{"compound": "AlN2Y", "space_group": "P-4m2", "system": "neutral Y antisite on the Al site (Y_{Al}), 32-atom cell", "method": "HSE06 hybrid DFT", "theoretical widest gap in the density of states around E_F [eV]": 2.041, "theoretical HOMO-LUMO gap [eV]": 2.041}
{"compound": "Al5W", "space_group": "P6_322", "system": "substitutional Co on the W site (Co_{W}), 25% Co", "method": "r2SCAN meta-GGA", "length of lattice vector a [Å]": 4.843, "c [Å]": 8.810, "average distance from the dopant site to its 12 nearest neighbors [Å]": 2.736, "atomic volume change ΔΩ/Ω_0 [%]": -1.294}
{"compound": "MgPd2Sr", "space_group": "R-3m", "system": "(11-20)-oriented surface, 9.0 Å film", "method": "PET-MAD-S 1.6 (machine-learned potential)", "surface energy γ [J m⁻²]": 0.99}
{"compound": "Na2O4RbSb", "space_group": "I-42m", "system": "(100)-oriented surface, 5.9 Å film", "method": "MS-PBEl", "remark": "doubtful: it includes the strain energy of another functional's geometry", "surface energy γ [J m⁻²]": 0.36}
{"compound": "Ba2Ag4Ga3Al", "space_group": "C222", "system": "Cu substituting for Ag (site 1 of 3), 1 in 12", "method": "GGA-PBEsol", "energy of substitution [eV]": 0.20}
{"compound": "ZrNiSi2", "space_group": "Cmcm", "method": "SevenNet-l3i5 (machine-learned potential)", "volume [Å3/atom]": 14.7}
{"compound": "Cd5HgSeTe5", "space_group": "P3m1", "system": "substitutional Zn on the Hg site (Zn_{Hg}), 1 in 4", "method": "r2SCAN meta-GGA", "theoretical widest gap in the density of states around E_F [eV]": 0.654, "theoretical HOMO-LUMO gap [eV]": 0.654}
{"compound": "CrIrTiZn", "space_group": "F-43m", "system": "(110)-oriented surface, 8.5 Å film", "method": "GGA-PBEsol", "net magnetization [μ_B/atom]": 0.69}
{"compound": "tetragonal MoO4Sr", "system": "substitutional Ag on the Mo site (Ag_{Mo}), 1 in 4", "method": "PBEsol+SOC", "total spin moment per cell [μ_B]": 2.993, "largest local spin magnetic moment μ_spin [μ_B]": 0.575, "highest atom-resolved orbital moment m_L in absolute value [μ_B]": 0.009}
{"compound": "Bi2IInSe4", "space_group": "C2/m", "system": "neutral In antisite on the Bi site (In_{Bi}), 24-atom cell, from the pure elements", "method": "GGA-PBEsol", "ΔE_f [eV]": 0.34}
{"compound": "Al4PAs3", "space_group": "Pmn21", "system": "Zn substituting for Al (site 3 of 4), 1 in 16", "method": "GGA-PBEsol", "energy of substitution [eV]": 1.38}
{"compound": "Ta3Fe", "space_group": "Pm-3n", "system": "W substituting for Ta, 1 in 24", "method": "GAM", "DOS near E_F (about ±0.4 eV) [states/eV per atom]": 0.771}
{"compound": "Mg3Ni4Sc", "space_group": "P4/mmm", "system": "(110)-oriented surface, 6.5 Å film", "method": "GGA-PBEsol", "surface energy γ [J m⁻²]": 1.45}
{"compound": "3R-CaGe2", "system": "(11-20)-oriented surface, 5.9 Å film", "method": "PET-OMAD-S (machine-learned potential)", "surface energy γ [J m⁻²]": 0.90}
{"compound": "Mn3PtRh2", "space_group": "P-3m1", "system": "(10-10)-oriented surface, 3.7 Å film", "method": "GGA-PBEsol", "surface energy γ [J m⁻²]": 2.37}
{"compound": "AlAuTi", "space_group": "F-43m", "system": "(110)-oriented surface, 10.7 Å film", "method": "DFT-LDA", "workfunction [eV]": 3.94}